First-principles data

compound  symmetry  case  method  remark  surface energy γ [J/m^2]
(001) RbAuCdS2 surface  Pcca, no. 54  13.9 Å slab  PBEsol  -  0.56
(110) MgPt5Zn4 surface  P4/mmm, no. 123  8.1 Å slab  r²SCAN+SOC  doubtful: it includes the strain energy of another functional's geometry  1.76
(10-10) MoCo5 surface  P-62m, no. 189  15.1 Å slab  r²SCAN  doubtful  2.63
(11-20) Sc4InBiN2 surface  P-6m2, no. 187  8.2 Å slab  r²SCAN+SOC  doubtful: it includes the strain energy of another functional's geometry  1.22
(0001) Pt2Te surface  P6_3/mmc, no. 194  13.0 Å slab  HISS  doubtful: it includes the strain energy of another functional's geometry  1.90
Pt2Cu3  P42/m  (110) surface, 8.2 Å film  optPBE-vdW  doubtful: it includes the strain energy of another functional's geometry  1.85
(100) TiTa surface  P4/nmm, no. 129  14.7 Å slab  SG4  -  2.25
(311) Cu3Au-type VPt3 surface  -  7.0 Å slab  HSE06  doubtful: it includes the strain energy of another functional's geometry  2.39
(100) Cu2InAlTe4 surface  I-42m, no. 121  6.1 Å slab  r²SCAN+SOC  doubtful: it includes the strain energy of another functional's geometry  0.51
(100) BaZnAl3 surface  I-4m2, no. 119  8.9 Å slab  PBEsol  -  0.93
MnAl2  Fddd  (010) surface, 7.9 Å film  LDA  doubtful: it includes the strain energy of another functional's geometry  2.53
(10-10) LaRh2 surface  P6_3/mmc, no. 194  9.3 Å slab  r²SCAN  -  1.46
(110) B2 FeSi surface  -  13.5 Å slab  LDA  -  2.09
(010) PbSn2Te3 surface  Immm, no. 71  12.7 Å slab  HSE06  -  0.13
(110) ScIrBi surface  F-43m, no. 216  6.8 Å slab  vdW-DF3-opt1  doubtful: it includes the strain energy of another functional's geometry  1.28
CdGa2GeO6  C2/c  (001) surface, 7.9 Å film  vdW-DF2  doubtful: it includes the strain energy of another functional's geometry  1.02
Ba6Sr2Pd  Fm-3m  (111) surface, 7.2 Å film  r²SCAN  -  0.27
Hf4FePt  P4/mcc  (101) surface, 6.3 Å film  PET-OMat-S (machine-learned potential)  -  1.76
(10-11) ScCr6Ge6 surface  P6/mmm, no. 191  7.6 Å slab  BEEF-vdW  doubtful: it includes the strain energy of another functional's geometry  1.64
(100) SrTe2 surface  I4/mcm, no. 140  3.5 Å slab  WC  doubtful: it includes the strain energy of another functional's geometry  0.52
(100) HfO2 surface  C2/m, no. 12  7.7 Å slab  LDA  doubtful: it includes the strain energy of another functional's geometry  1.31
(100) La3Co surface  Pnma, no. 62  3.5 Å slab  SevenNet-l3i5 (machine-learned potential)  -  0.61
(100) NiAu4 surface  I4/m, no. 87  9.5 Å slab  MACE-MPA-0 (machine-learned potential)  -  1.14
(100) BaPdSi3 surface  I4mm, no. 107  6.6 Å slab  AM05  doubtful: it includes the strain energy of another functional's geometry  0.95
Ti2Ga5  P4/mbm  (100) surface, 4.5 Å film  r²SCAN+SOC  doubtful: it includes the strain energy of another functional's geometry  1.67
(010) LaCuO3 surface  Ama2, no. 40  12.7 Å slab  MACE-MPA-0 (machine-learned potential)  -  0.95
(100) Rb2BaSn2Se4 surface  C2/m, no. 12  8.1 Å slab  PBEsol  -  0.20
Ru4Pt  P63/mmc  (10-10) surface, 7.0 Å film  r²SCAN  -  2.74
(101) SrRh2Sn2 surface  I4/mmm, no. 139  8.2 Å slab  PBEsol  -  1.24
(10-10) Hf6PtSe2 surface  P-62m, no. 189  19.2 Å slab  SCAN+rVV10  doubtful: it includes the strain energy of another functional's geometry  1.47
Ta8Ni  I4/mmm  (110) surface, 6.7 Å film  HSE06  doubtful: it includes the strain energy of another functional's geometry  2.89
K2NiCl4  I4/mmm  (100) surface, 11.8 Å film  HSE06  doubtful: the cells may be in different spin or electronic states, so their differences needn't come from the stated change  0.23